At the LAK level, HfZr5GaBi2 [Amm2] (remark: doubtful: it includes the strain energy of another functional's geometry) shows a ΔE_mix vs. P-62m Hf6GaBi2 and P-62m Zr6GaBi2 of -18.25 meV per atom.